{"formula": "cubic dizirconium carbide", "sg": "Fd3̄m", "xc": "vdW-DF3-opt1", "average DOS within approximately ±0.4 eV of the Fermi level [states/eV per atom]": 0.463}
{"formula": "MnHfAs2O8", "sg": "I-4m2", "case": "S substituting for O (2-fold site), 1 in 24", "xc": "r²SCAN", "remark": "not the ground state", "total spin magnetic moment of the cell [μB]": 15, "largest single-site spin moment (m_max) [μB]": 4.454}